compound  space group  system  method  E_vac − EF [eV]
AuBiTe  -  (001) film, about 10 Å thick (on the ordered crystal's own axes)  PBEsol  4.33
Ir2Cu3  R-3m  (10-11) surface, 4.6 Å film  HSE06  4.84
tetragonal Hf4InSn  P4/mcc, No. 124  (1 0 1) facet, film thickness 6.5 Å  r2SCAN  3.81
trigonal BaSrCu2Si2  P-3m1, No. 164  (11-20) facet, film thickness 8.2 Å  SG4  3.02